{"compound": "La2YRh4Ga3 intermetallic", "space_group": "P-4m2", "method": "r²SCAN", "unscreened Drude plasma energy [eV]": 2.98, "lowest principal unscreened plasma frequency [eV]": 2.83, "first (lowest) plasmon energy [eV]": 13.18, "solar-weighted absorptance of an optically thick sample [%]": 45, "visible light transmittance of a 10 nm film [%]": 22, "spectral extent of optical hyperbolicity [eV]": 0.00}
{"compound": "Zr4NS", "space_group": "I41md", "method": "r²SCAN", "unscreened Drude plasma energy [eV]": 3.41, "lowest principal unscreened plasma frequency [eV]": 2.86, "first (lowest) plasmon energy [eV]": 17.20, "solar-weighted absorptance of an optically thick sample [%]": 46, "visible light transmittance of a 10 nm film [%]": 24, "spectral extent of optical hyperbolicity [eV]": 0.00}